Computed values

r2SCAN-D4//ωB97X-D3(BJ) gives the gas-phase protolysis Ti(N(CH3)2)4 + CH3CH(CH3)OH → Ti(CH3CH(CH3)O)(N(CH3)2)3 + HN(CH3)2 (remark: the same calculation in ωB97M-V missed its lab check on activation energies) a ΔH‡ (298 K, singlet path, vs. separated reactants) of -20.2 kJ mol⁻¹. PBE0-D3(BJ)//ωB97X-D3(BJ) predicts that Pt(CH2CHCH2)2 + N2H4 → Pt(CH2CHCH2)2(NH2)2 (gas phase, oxidative addition) (remark: the same calculation in ωB97M-V missed its lab check on activation energies; spin-contaminated) has a ΔH‡ (298 K, singlet path, vs. separated reactants) of 211.4 kJ mol⁻¹.